Calculated properties

non-crystalline In2O3, O atom (bonded to 4 In; 2.71 Å from the defect) at an O vacancy (charge 0; the missing O was bonded to 4 In; nearest metals In at 1.6 Å, In at 1.8 Å, In at 2.4 Å, In at 2.5 Å and In at 3.7 Å); r2SCAN meta-GGA (remark: not checked against measurements; a learned potential made the glass; with the core hole its sign may differ); initial-state O 1s binding-energy shift (relative to its element's mean in the defect-free film): 0.03 eV; initial-state O 1s binding-energy shift (relative to the same atom without the defect): 0.20 eV
conversion of adsorbed N2H4 and adsorbed iodine into adsorbed NH2NH and adsorbed HI on Mo(110); harmonic transition-state theory on RPBE//rev-vdW-DF2; log10 of the forward rate constant in s⁻¹ (200 °C, per site at unit coverages): -6.8; log10 of the forward rate constant in s⁻¹ (300 °C, per site at unit coverages): -3.2; log10 of the forward rate constant in s⁻¹ (400 °C, per site at unit coverages): -0.7; log10 of the backward rate constant in s⁻¹ (300 °C, per site at unit coverages): 6.4
gas-phase reaction Si(OCH3)3(CH2CH2CH3) + Si(OH)3(Si(OH)3) → Si(OCH3)2(Si(OH)3)(CH2CH2CH3) + Si(OH)3(OCH3), second reactant: a molecular model of an oxygen vacancy, which is an Si-Si bond; surface modeled: silica; PBE0-D3(BJ)//ωB97X-D3(BJ) (remark: not checked against measurements); activation enthalpy at 298 K (from separated reactants, singlet path): 116.8 kJ/mol
diamond cubic Si (Fd-3m, cubic), zinc on a lattice site complexed with tin on a lattice site (Zn_Si–Sn_Si), charge -1, spin 1/2, about C3v symmetry, nucleus: Zn with 3 Si at 2.33 to 2.34 Å and 1 Sn at 2.66 Å, part of the defect, 2.66 Å from the atom with the most spin; PBEsol on HSE06 geometries (remark: the isotropic part lacks core polarization); isotropic ⁶⁷Zn hyperfine coupling a: 15.9 MHz; axial ⁶⁷Zn hyperfine coupling b (A∥ = a + 2b): 8.49 MHz
orthorhombic Ta3N5, chromium at an interstitial site (Cr_i); r2SCAN with HSE06 band edges (remark: a lower state may be missing; less sure for a partly filled d or f shell); transition level above valence band (+4/+3): 0.43 eV; transition level below conduction band (+4/+3): 1.84 eV; transition level above valence band (+3/+2): 1.11 eV; transition level below conduction band (+3/+2): 1.16 eV; transition level above valence band (+2/+1): 2.08 eV; transition level below conduction band (+2/+1): 0.19 eV
an isolated pair of neutral Co and Xe atoms, lowest electronic state found, relative to the separate atoms; scalar-relativistic LDA (remark: not checked against measurements); interaction energy (0.7 Å apart): 674.6 eV; interaction energy (0.8 Å apart): 413.1 eV; interaction energy (0.9 Å apart): 252.3 eV; interaction energy (1 Å apart): 154.0 eV; interaction energy (1.1 Å apart): 96.10 eV; interaction energy (1.2 Å apart): 61.85 eV
PdAl(210) (P213, cubic), outer planes as cut: Al/Pd/AlPd/AlPd at depths of 0.0/0.1/0.3/1.8 Å; r2SCAN+rVV10//rev-vdW-DF2 (remark: not checked against measurements); surface energy: 2.6 J/m²
amorphous In-Ga-Zn oxide (In:Ga:Zn = 3:2:1), In atom (with a share of the trapped electrons; neighbours O at 2.11, 2.15 and 2.20 Å; nearest metal In at 2.80 Å; 2.22 Å from the defect) at an O vacancy holding one H (charge -1; as H on metal; the missing O was bonded to 2 In and 2 Ga; nearest metals Ga at 2.0 Å, In at 2.1 Å, In at 2.2 Å, Ga at 2.2 Å and In at 3.5 Å); HSE06 on r2SCAN geometries (remark: such values missed their lab check, which had only other elements; a learned potential made the glass; metals trap two of the electrons, and in HSE06 such forms are almost never as stable as charge +1); quadrupole coupling C_Q of ¹¹⁵In: -401 MHz; field-gradient asymmetry η: 0.07
amorphous In-Ga oxide (In:Ga = 2:1), O atom (bonded to 2 In and 1 Ga; 2.52 Å from the defect) at interstitial H (charge -1; as H on metal; nearest metals Ga at 1.8 Å, In at 1.8 Å, In at 2.9 Å, Ga at 3.0 Å and Ga at 3.3 Å); r2SCAN meta-GGA (remark: not checked against measurements; a learned potential made the glass; usually not the lowest form at this charge; without the cell's charged background, about 0.2 eV higher per unit of positive charge; with the core hole its sign may differ); initial-state O 1s binding-energy shift (relative to its element's mean in the defect-free film): -0.37 eV; initial-state O 1s binding-energy shift (relative to the same atom without the defect): -0.06 eV
SiI3N(C(CH3)(NCH3))(CH3) adsorbed on the mixed Ni/Si-terminated NiSi(111) surface; optB88-vdW//rev-vdW-DF2 (remark: the same calculation in rev-vdW-DF2 missed its lab check on binding energies; a lower, chelated state may have been missed; some starts fell apart, so it may be short-lived); harmonic free energy of adsorption at 10 Pa (200 °C): 0.31 eV; harmonic free energy of adsorption at 10 Pa (300 °C): 0.65 eV; harmonic free energy of adsorption at 10 Pa (400 °C): 1.00 eV
bare α-Al2O3(0001), F atom (bonded to Xe, and to Al of the surface) of intact adsorbed XeF2, coverage 0.73 per nm²; HSE06 ΔSCF on r2SCAN+rVV10 geometries (remark: not checked against measurements; at best metastable, as a reacted form is lower; less sure, as electrons probably drifted into a level that the hole pulls down); core-level F 1s binding-energy shift (relative to F bonded to Xe in gaseous XeF2): -0.27 eV
gaseous PdCp(allyl)⁺, cation of: (allyl)(cyclopentadienyl)palladium; ωB97M-V//ωB97X-D3(BJ); ground-state spin multiplicity: 2
amorphous InGaZnO4 with a low mass density of 4.75 g cm⁻³, O atom (bonded to 2 Ga and 1 Zn; 2.82 Å from the defect) (the higher in shift of 2 such) at an O vacancy (charge 0; the missing O was bonded to 1 In, 1 Ga and 1 Zn; nearest metals Ga at 1.5 Å, In at 1.9 Å, Zn at 2.2 Å, Ga at 3.3 Å and Ga at 3.4 Å); r2SCAN meta-GGA (remark: not checked against measurements; a learned potential made the glass; with the core hole its sign may differ); initial-state O 1s binding-energy shift (relative to its element's mean in the defect-free film): -0.26 eV; initial-state O 1s binding-energy shift (relative to the same atom without the defect): 0.50 eV
methylated amorphous SiO2 (a model of SiOCH), with 2.8 Si-CH3 and 1.4 OH per nm², bis(ethylcyclopentadienyl)ruthenium adsorbed on a full inhibitor layer of HCOOH (bound by HCOOH + OH* → CHO2* + H2O; 1.4 per nm²), 1.45 nm² cell; transition-state theory on r2SCAN+rVV10 (remark: not checked against measurements; one patch of a glass that a learned potential made; the slab may have a lower form; with estimated vibrations); Arrhenius activation energy of molecular desorption (250 °C): 0.57 eV; log10 of the prefactor of molecular desorption in s⁻¹ (250 °C): 18.2; log10 of the rate constant of molecular desorption in s⁻¹ (150 °C): 11.5; log10 of the rate constant of molecular desorption in s⁻¹ (250 °C): 12.8
clean Ru(0001) surface, 1-hexene adsorbed, 1.01 nm² supercell; rev-vdW-DF2//r2SCAN+rVV10 (remark: this method missed its lab check on desorption); molecular adsorption energy (negative if bound): -1.77 eV
4H-SiC (P63mc, hexagonal), calcium dopant on a silicon site (Ca_Si), 4H, site Si_k, q = +1, 2S = 3, n_def = 1 × 10²⁰ cm⁻³, no phonon-carrier scattering, directional avg.; PBEsol (partly with r2SCAN force constants) + T-matrix and Boltzmann transport (remark: the same calculation in r2SCAN missed its lab check on dopants that give free carriers; leaves out scattering by the defect's spin or reorientation; from a small supercell, whose images affect the defect strongly); lattice thermal conductivity at 300 K (with only the defect's mass change): 369 W/(m K)
2H-AlN, nitrogen vacancy (V_N), net spin moment: 1 μB for charge 0, 0 μB for charge -1; r2SCAN meta-GGA (remark: the spin is unsure; a lower electronic state was found; such energies were too low in their lab check); vertical photoionization energy (electron release from charge -1): 1.45 eV; vertical emission energy if radiative (hole capture at charge -1): 3.46 eV
a-SiCN:H (39 at.% H, Si36N22C28H54), reaction Si-C + H2S → Si-SH + H-C of one molecule with one Si-C bond, at one 1.89 Å bond picked for a low transition state and for a low product, with the attacked Si bonded to 1 H, 1 N and 2 C, and the leaving C to 1 H and 3 Si at angles of 90°, 110° and 146° to the bond; transition-state theory on r2SCAN+rVV10 (remark: not checked against measurements; the glass is a bond-switching model; rough, as the saddle's unstable mode wasn't resolved; no tunnelling or back reaction); log10 of the prefactor in s⁻¹ (including the zero-point term, 900 °C): 11.2
rutile TiO2, (110) film strained 50% of the way to the lattice of RuO2, space group Cmm2, the ideal rutile cell's axes a ≤ b; DFT-LDA (remark: the same calculation in r2SCAN+rVV10 missed its lab check; functionals disagree on how polar it is; the cell is polar, so this may be a frozen ferroelectric's response; r2SCAN+rVV10 missed a lab check of how strain shifts anatase's soft mode; undoped rutile TiO2 comes out much too soft); soft-mode frequency along a: 95 cm-1; soft-mode frequency along b: 95 cm-1; soft-mode frequency along c: 61 cm-1; soft-mode share of the ionic permittivity along a: 0.64; soft-mode share of the ionic permittivity along b: 0.64; soft-mode share of the ionic permittivity along c: 0.92
Cl/Ge(001)-(2×1), neutral Si atom on Ge's site, 1.28 nm² surface cell; rev-vdW-DF2//r2SCAN+rVV10 (remark: r2SCAN+rVV10 missed its lab check); segregation energy from the ninth atomic layer to the top atomic layer (negative if favourable): -0.33 eV; segregation energy from the ninth atomic layer to the second atomic layer (negative if favourable): 0.03 eV; segregation energy from the ninth atomic layer to the third atomic layer (between the dimer rows) (negative if favourable): 0.03 eV; segregation energy from the ninth atomic layer to the third atomic layer (under a dimer row) (negative if favourable): -0.02 eV; segregation energy from the ninth atomic layer to the fourth atomic layer (between the dimer rows) (negative if favourable): 0.04 eV; segregation energy from the ninth atomic layer to the fourth atomic layer (under a dimer row) (negative if favourable): -0.04 eV
NHNH adsorbed on Ir(111) precovered with 13.6 F per nm², 1.03 nm² cell; rev-vdW-DF2; net Bader charge on the adsorbate: 0.20 e; work function change on adsorption: -1.11 eV; highest harmonic wavenumber of the adsorbate: 3291 cm-1
thermal ALD of rhodium on Rh(111) with [RhCl(CO)2]2 as the precursor and (CH3)2NNH2 as the co-reactant, doses: 10 Pa for 2 s then 100 Pa for 10 s, with 5 s purges; a mean-field microkinetic model on r2SCAN+rVV10//rev-vdW-DF2 (worse than guessing on published processes) (remark: this model missed its lab check; the model has no sink for the precursor's carbon, so any that stays limits growth; the slab's lower magnetic state isn't used; no growth of Rh, with solid C favoured; that may be false, as this functional puts deposition too far uphill); net Rh growth per cycle (100 °C): 0.00 atoms/nm²
antipolar o-HfO2 (Pbca) with C substituted at 6.25% of the cation sites, zero pressure, one Hf30C2O64 SQS; r2SCAN+rVV10; effective coordination number of C: 3.0; mean bond length of C: 1.289 Å; effective coordination number of Hf: 6.7; mean bond length of Hf: 2.128 Å; effective coordination number of O: 3.1; mean bond length of O: 2.044 Å
gas-phase dissociation thiophene → C4H3S (SMILES [c]1ccsc1) + H; r2SCAN-D4//ωB97X-D3(BJ) (remark: not checked against measurements); bond dissociation energy at 0 K: 4.71 eV